Crystal	Space group	Case	Functional	Result	observed
Cr₃B₄	Immm, no. 71	+4.5% biaxial (100) strain at constant perpendicular cell length	optB86b-vdW	computed E_gap 0.00 eV	unstrained Cr3B4 (Immm): band gap = 0 eV (metallic, no gap)
CdZn3S2Se2	Cmm2	+2.4% biaxial strain in the (100) plane	SevenNet-0+D3(BJ) (machine-learned potential)	E_strain 8.287 meV per atom; average in-plane stress (tensile positive) 2.435 GPa	-
RuNiSi₄	R3̄m, no. 166	-	PBE	density of states within about 0.2 eV of the Fermi energy 0.349 states/eV per atom	-
Bi2RuVO6	P4/mmm	-	PBEsol	magnetic moment 0.06 Bohr magnetons per atom	-
Ni2GeSi	P21/m	-	LDA	density of states within about 0.2 eV of the Fermi energy 0.291 states/eV per atom	-
antiperovskite MgCCo₃	Pm3̄m, no. 221	without spin polarization	PBEsol	computed E_gap 0.00 eV	-
cubic BaTiO3	Pm-3m	-1.2% biaxial strain in the (001) plane	SCAN	computed E_gap 2.11 eV	unstrained BaTiO3 (Pm-3m): band gap = 3.41 eV (thermal gap from high-temperature equilibrium conductivity (above 600 C), conductivity minimum vs PO2)
Ba₃SnTi₂O₉	P4/mmm, no. 123	uniaxial strain ∥ [001]: +1.6%	rigid-ion Morse (force field)	V/N 13.3 Å³ per atom	-